{"compound": "HfO2 (hafnium oxide)", "space_group": "Pbca, No. 61", "system": "face: (4 1 1)", "method": "r²SCAN", "{411} Wulff area fraction [%]": 64}